formula, case, functional, remark, result
oxidative attack of H₂O₂ on the Si–Si bond of SiH(SiH₃)₂–SiH₃ (a cluster representing silicon) in water, "microsolvated by 4 additional H2O, c(etchant) = 1 mol/L, oxidation in multiple steps", ωB97M-V/SMD//B3LYP-D4, "this method missed its lab check; no saddle was found, so a constrained structure stands in for it", electronic energy of the Si–O bond-forming first transition state with respect to the separated reactants 46.3 kJ/mol
reaction in which HO₂⁻ in water oxidizes the silicon–silicon bond of the Si model cluster SiH(SiH₃)₂-SiH₃, "oxidation via a stepwise pathway, no additional explicit solvent water, etchant at 1 M", ωB97M-V/SMD//B3LYP-D4, "this method missed its lab check; no saddle was found, so a constrained structure stands in for it; with so few waters the separated reactants lie too high, so the etchant seems too reactive", electronic energy of the Si–O bond-forming first transition state with respect to the separated reactants -28.6 kJ/mol
aqueous-phase scission of the yttrium–oxygen bond in Y(OH)₂(H₂O)-OY(OH)₂(H₂O) (a molecular model for Y₂O₃) by H₂O₂ (whose oxygen–oxygen bond stays intact), "plus 3 explicit H2O, etchant conc. 1 M, route beginning with attachment of the incoming group to the metal", ωB97M-V/SMD//B3LYP-D4, "this method missed its lab check; includes the metal's uptake of water; the metal may hold too few waters; forms with a further bridge, which can be much lower, were left out", "electronic energy of the Y–O bond-forming first transition state with respect to the separated reactants -137.9 kJ/mol; electronic energy of the pre-cleavage intermediate bearing a new non-water ligand on the metal, referenced to the free reactants -172.9 kJ/mol; electronic energy of the second transition state (Y–O bond breaking) with respect to the isolated reactants -134.0 kJ/mol; electronic energy of the post-reactive complex measured from the reactants at infinite separation -142.4 kJ/mol"
"aqueous cleavage of the Si-O bond of Si(OH)-O at a corner of the cube Si8O12, whose other corners bear H (a cluster model of SiO2) by HF with H3O⁺", "1 M pre-complexed etchant, +3 explicit H2O, associative route", ωB97M-V/SMD//B3LYP-D4, this method missed its lab check, "ΔE_elec of TS1 (Si–F formation, H transfer) vs. separated reactants -1.5 kJ/mol; adduct-intermediate electronic energy measured from the reactants at infinite separation -12.7 kJ/mol; relative electronic energy of transition state 2 (Si-O scission and H transfer, separated reactants as zero) -9.3 kJ/mol"
Si–Si bond scission in SiH₂F-SiH₃ (Si cluster model) by aqueous F⁻ in the presence of NH₄⁺, "1 M pre-complexed etchant, +3 explicit H2O, associative route", ωB97M-V/SMD//B3LYP-D4, "this method missed its lab check; no saddle was found, so a constrained structure stands in for it", electronic energy of the Si–F bond-forming first transition state with respect to the separated reactants -21.6 kJ/mol